Calculated properties

At the PBEsol level, tetragonal SmCoGe (space group No. 129) shows a density of states within about 0.4 eV of the Fermi level of 3.033 states/eV per atom, a spin polarisation near the Fermi level of 76.48 % and a largest spin moment on one atom of 5.494 μB.
At the HISS level, tetragonal CaNi₂GeSi (space group No. 129) shows a density of states within about 0.4 eV of the Fermi level of 0.352 states/eV per atom.